Simulation summary

We ran scalar-relativistic ωB97M-V on a single gas-phase pair of neutral Ru atoms (lowest-energy state found, classical scattering from the repulsive branch, as a function of c.m. collision energy) (remark: not checked against measurements) and found that its momentum-transfer cross section at 100 eV is 4.41 Å², its momentum-transfer cross section at 300 eV is 2.99 Å², its momentum-transfer cross section at 1000 eV is 1.78 Å² and its momentum-transfer cross section at 3000 eV is 0.968 Å².

We ran PBEsol + defect scattering theory on Al_{Si} in MoSi₂ (molybdenum disilicide) (I4/mmm) (remark: not checked against measurements; only the initial slope, as a whole at.% may add far less; may not be converged with the cell's size) and found that its average residual resistivity per at.% over crystal directions, dilute limit is 10.2 μΩ cm per at.%.

When the reaction Zr* + 2 BCl3(g) → [2 B in Zr's place, with 2 Cl adsorbed]* + ZrCl4(g) at a top Zr atom (originally bonded to 6 O) on pristine monoclinic ZrO₂(1̄11) (cell area 1.33 nm²) is calculated with ωB97M-V//r2SCAN+rVV10 (remark: not checked against measurements), the ΔE_conv is -5.01 eV.

When the Ru-P pair (Ru on Cu's site and P on Cu's site) in Cu (copper) (Fm3̄m) (4.43 Å pair in a 108-site cell, parent sites 4.37 Å apart, 2 host atoms common to both first shells) is calculated with DFT-r2SCAN (remark: this method missed its lab check on indium's pairs in Cu and Ag), the binding energy Eb (positive values indicate an attractive interaction) is 0.059 eV.

We ran optB88-vdW//rev-vdW-DF2 on the reaction MoCp(CO)(NO)* → MoCp(CO)* + NO* on Mo(110) (remark: this method puts whole depositions too far uphill; close to its periodic image, so may depend on the cell's size) and found that its ΔrE for separately adsorbed species is 0.59 eV.

We ran r2SCAN+rVV10//rev-vdW-DF2 on CH₂C* → CH₂* + C* on Si-terminated Mo₃Si(110) (remark: not checked against measurements) and found that its ΔrE for separately adsorbed species is 1.16 eV.

We ran HSE06-D3(BJ)//r2SCAN+rVV10 on the reaction Mg* + 2 Cl* + HNMe2(g) → Mg vacancy + MgCl(NMe2)(g) + HCl(g) at a top Mg atom (originally bonded to 5 Cl) on MgCl2(10-14) (1.56 nm² cell) (remark: r2SCAN+rVV10 missed its lab check on which materials etch) and found that its overall reaction energy per removed atom is 5.10 eV.

We ran RPBE//rev-vdW-DF2 on MeCpH adsorbed on Rh(111) (MeCpH: 1-methylcyclopentadiene) (remark: the same calculation in rev-vdW-DF2 missed its lab check) and found that its adsorption energy, with more negative values meaning stronger binding is -0.65 eV and its ΔE_form (ref. CH₄(g) and H₂(g)) is 6.48 eV.

We ran HSE06 ΔSCF on r2SCAN geometries on the (O_{C}–Al_{C}) defect complex in C (carbon) (Fd3̄m) (charge -1, atom: C with 3 C at 1.48 to 1.55 Å and 1 Al at 2.23 Å, 2.2 Å from the defect) (remark: such values missed their lab check) and found that its C 1s XPS chemical shift relative to the defect-free host is -3.76 eV.

We ran transition-state theory on HSE06-D3(BJ)//r2SCAN+rVV10 on (diethylamino)trimethylsilane adsorbed on methylated amorphous SiO₂ with 2.8 × 10¹⁴ Si-CH₃/cm² and 1.4 × 10¹⁴ OH/cm² (SiOCH model) (supercell area of 1.45 nm²) (remark: not checked against measurements; one patch of a glass that a learned potential made; the slab may have a lower form) and found that its Arrhenius activation energy of molecular desorption at 250 °C is 0.83 eV, its 150 °C rate constant for desorption as the intact molecule, as log10(k/s⁻¹) is 9.0, its 250 °C rate constant for desorption as the intact molecule, as log10(k/s⁻¹) is 10.9, its 350 °C rate constant for desorption as the intact molecule, as log10(k/s⁻¹) is 12.1 and its 450 °C rate constant for desorption as the intact molecule, as log10(k/s⁻¹) is 13.0.

When an O atom (bonded to 3 In and 1 Zn at 1.93 to 2.33 Å) in low-density amorphous InGaZnO₄ (4.75 g/cm³) (pristine, quenched model 5) is calculated with DFT-r2SCAN (remark: such values missed their lab check; a learned potential made the glass), the oxygen-17 quadrupolar coupling C_Q is 1.27 MHz and the EFG asymmetry parameter η is 0.66.

We ran DFT-r2SCAN on an O atom (bonded to 4 Ga; 3.21 Å from the defect) at an O vacancy holding one H (charge +1; as H on metal; the missing O was bonded to 4 Ga; nearest metals Ga at 1.8 Å, Ga at 2.1 Å, Ga at 2.2 Å, Ga at 2.3 Å and Ga at 3.4 Å) in Ga₂O₃ with an amorphous structure (remark: such values missed their lab check; a learned potential made the glass) and found that its oxygen-17 quadrupolar coupling C_Q is -1.87 MHz and its EFG asymmetry parameter η is 0.34.

We ran DFT-PBEsol on antisite disorder in PtSi (Pnma) (long-range order parameter 0.90, where 1 is ordered and 0 random) (remark: the perfect host distorts too) and found that its d_min(Pt–Pt) is 2.62 Å, its minimum interatomic distance r_min for Pt-Si pairs is 2.30 Å and its d_min(Si–Si) is 2.29 Å.

When dissociation of adsorbed H₂ into 2 adsorbed H atoms on Co/Si-terminated CoSi₂(110) is calculated with rev-vdW-DF2, the breaking H–H bond length in the transition state is 1.38 Å, the ν_imag of the transition state (magnitude, slab frozen) is 790 cm^-1, the q_Bader(ads) at the TS is -0.19 e and the ΔE_ZPE‡ for the forward reaction is -0.10 eV.

We ran PBEsol on HSE06 geometries on Sn on In's site next to a vacancy of In in bixbyite In2O3 (Ia-3) (charge -1, spin 1/2, on the In site with 6 O at a mean 2.18 Å and the In site with 6 O at a mean 2.19 Å, about C1 symmetry, nucleus: In with 6 O at 2.16 to 2.20 Å, 2.2 Å from the atom with the most spin) (remark: this charge is never the stable one) and found that its ¹¹⁵In nuclear quadrupole coupling constant is 164 MHz and its net spin within the atom's Voronoi cell is -0.004 electrons.

When an unsupported (010) nanosheet comprising 6 cationic layers of m-HfO₂ (P21/c) (double-sided NH₃ adsorption, 2 per side per 26 Å² cell) is calculated with r2SCAN+rVV10 (remark: not checked against measurements), the surface stress fxx (x along the 5.09 Å cell edge, tensile > 0) is -1.31 N/m, the surface stress ⊥ 5.09 Å cell edge (+ tensile, − compressive) is 0.04 N/m and the shear surface stress along the 5.09 Å cell edge (absolute value) is 0.12 N/m.

When an isolated Al⁰–Au⁰ atom pair (lowest-energy state found, with respect to the isolated atoms) is calculated with scalar-relativistic ωB97M-V (remark: not checked against measurements), the interaction energy ΔE_int at 2 Å is -2.202 eV.

When MoI⁻ → I⁻ + Mo (gas phase) is calculated with ωB97M-V//ωB97X-D3(BJ) (remark: not checked against measurements), the reaction energy for dissociation at 0 K is 1.03 eV.

When gaseous SiMe(vinyl) (name: methyl(vinyl)silicon) is calculated with ωB97X-D3(BJ), the zero point energy (ZPE) is 2.130 eV.

We ran r2SCAN ΔSCF on a Zn atom (with a share of the trapped electrons; neighbours O at 1.94, 1.94 and 2.37 Å; nearest metal Ga at 2.36 Å; 1.82 Å from the defect) at an O vacancy holding one H (charge -1; as H on metal; the missing O was bonded to 2 Ga and 2 Zn; nearest metals Ga at 1.3 Å, Zn at 1.8 Å, Zn at 2.0 Å, Zn at 3.1 Å and Ga at 3.6 Å) in In-Ga-Zn oxide (amorphous, 1:3:6 metal atomic ratio) (remark: not checked against measurements; a learned potential made the glass; metals trap two of the electrons, and in HSE06 such forms are almost never as stable as charge +1; includes a lasting rearrangement of the glass; without the cell's charged background, about 0.2 eV higher per unit of positive charge) and found that its ΔEB(Zn 2p) with respect to the pristine-film Zn average is 0.38 eV.

When antipolar orthorhombic (Pbca) HfO2 with Lu on 12.5% of the cation sites and Ta on 12.5% of the cation sites (stress-free, one quasi-random Hf24Lu4Ta4O64 cell) is calculated with HSE06 on r2SCAN+rVV10 geometries (remark: not checked against measurements), the relative energy with respect to the ferroelectric Pca2_1 phase is -11.3 meV per formula unit.

We ran DFT (LDA) on rutile-phase TiO₂ with 1 substitutional Zr on the Ti sublattice per 8-formula-unit supercell ((001) layer biaxially strained by -2%, C2 space group) (remark: not checked against measurements) and found that its theoretical energy gap is 1.9 eV.

We ran LAK on r2SCAN geometries on InAs (F-43m) with Sn on 3.7% of the In sites (6.6×10²⁰ cm⁻³) (periodic array of neutral dopants, at the undoped r2SCAN+rVV10 lattice, no spin-orbit coupling) (remark: not checked against measurements) and found that its shift of the valence band maximum on doping, referenced to the host atomic cores is -0.041 eV, its spectral weight retained by the valence band edge is 99 %, its Sn-projected weight of the valence-band edge is 0.6 %, its doping-induced conduction band edge shift (aligned at the host cores) is -0.128 eV, its remaining spectral weight at the bottom of the conduction band is 94 % and its Sn contribution to the conduction band minimum is 4.8 %.

When P42/nmc tetragonal ZrO₂, B on 6.25% of cation sites, compensating O vacancies on 1.56% of O sites (zero stress, one Zr₃₀B₂O₆₃ special quasirandom structure (SQS)) is calculated with r2SCAN+rVV10 (remark: the tetragonal cell is distorted, and is tetragonal only on average), the effective coordination of B atoms is 3.0, the mean bond length around B is 1.396 Å, the effective coordination of Zr atoms is 6.5, the mean bond length around Zr is 2.141 Å, the effective coordination of O atoms is 3.1 and the mean bond length around O is 2.068 Å.

We ran ωB97M-V/SMD//B3LYP-D4 with 12 explicit outer waters and a learned potential's vibrations on the aqueous conversion of [Cu(C3H2O4)2(H2O)]²⁻ (square pyramidal, doublet, ligand bound by 4 carboxyl O) to [Cu(C3H2O4)2(H2O)2]²⁻ (octahedral, doublet, ligand bound by 4 carboxyl O) (balanced by liquid water; ligand, in any protonation state: malonate) (remark: not checked against measurements; unsure by about 10 kJ/mol) and found that its standard free energy change ΔG° at 25 °C is 10.0 kJ/mol.

We ran r2SCAN+rVV10 on the reaction HfCl4 → HfCl3* + Cl* at a full inhibitor layer of ethanol (bound by EtOH → C2H5O* + ½ H2; 6.7 per nm²) on bare W(110) (1.48 nm² cell) (remark: not checked against measurements; includes a rearrangement of the surface; the inhibitors move aside, over an unknown barrier; the top may be a constrained point on the way into the layer) and found that its apparent activation energy relative to the separated reactants is 0.64 eV and its ΔETS = ETS(with inhibitor) − ETS(without inhibitor), best site on each surface is 3.66 eV.

We ran ωB97M-V//ωB97X-D3(BJ) on the gas-phase dissociation NiO(OH)⁺ → NiO + OH⁺ (remark: not checked against measurements; a ground state's spin is unsure) and found that its reaction energy for dissociation at 0 K is 5.81 eV.

We ran DD-PBE0 on HSE06 geometries on Al on Hf's site next to a vacancy of O in HfZrO4 (Pc) (polar orthorhombic phase, Hf and Zr in alternate (001) planes, charge +2, spin 1/2, on the O site with 2 Hf and 2 Zr at a mean 2.19 Å, about C1 symmetry, nucleus: Al with 6 O at 1.91 to 1.96 Å, part of the defect, 1.94 Å from the atom with the most spin) (remark: the isotropic part lacks core polarization) and found that its ²⁷Al Fermi contact coupling A_iso is -25.9 MHz and its ²⁷Al anisotropic hyperfine constant b (A∥ = a + 2b) is 0.96 MHz.

When gaseous ZnEt(OH) (name: ethyl(hydroxo)zinc) is calculated with binary-encounter-Bethe (BEB) theory on Hartree-Fock orbitals with an ωB97M-V threshold (remark: not checked against measurements), the electron-impact total ionization cross section (TICS) at 12 eV is 0.262 Å², the electron-impact total ionization cross section (TICS) at 15 eV is 1.10 Å², the electron-impact total ionization cross section (TICS) at 20 eV is 3.13 Å², the electron-impact total ionization cross section (TICS) at 30 eV is 6.21 Å², the electron-impact total ionization cross section (TICS) at 50 eV is 9.03 Å² and the electron-impact total ionization cross section (TICS) at 70 eV is 9.84 Å².

When one Ti atom on free-standing monolayer 1H-MoS2 with O in place of both S atoms of one column (where it lands, in a periodic sheet of 81 atoms) is calculated with r2SCAN+rVV10, the E_HOMO vs. vacuum level on the side with the atom is -4.48 eV and the lowest unoccupied level relative to vacuum on the atom side is -4.09 eV.

We ran CCSD(T)//ωB97X-D3(BJ) on the gas-phase dissociative electron attachment e⁻ + TaEtCl2 → TaCl2⁻ + C2H5 (remark: not checked against measurements; a ground state's spin is unsure) and found that its thermochemical onset at 0 K is 1.20 eV.

When gaseous La(iPrCp)3⁻ (doublet, rearranged, anion of: tris(isopropylcyclopentadienyl)lanthanum) is calculated with ωB97X-D3(BJ), the distance between the closest pair of lanthanum and carbon atoms is 2.826 Å.